DFT results

Q: What does transition-state theory on rev-vdW-DF2//r2SCAN+rVV10 give for SiH4 adsorbed on methylated amorphous SiO2 with 2.8 Si-CH3/nm² and 1.4 OH/nm² (model of SiOCH) (1.45 nm² cell) (remark: not checked against measurements; one patch of a glass that a learned potential made; the slab may have a lower form)?
A: The Arrhenius activation energy for molecular desorption (250 °C) is 0.18 eV, the log10 of the rate constant for non-dissociative desorption in s⁻¹ at 150 °C is 11.7, the log10 of the rate constant for non-dissociative desorption in s⁻¹ at 250 °C is 12.1, the log10 of the rate constant for non-dissociative desorption in s⁻¹ at 350 °C is 12.4 and the log10 of the rate constant for non-dissociative desorption in s⁻¹ at 450 °C is 12.5.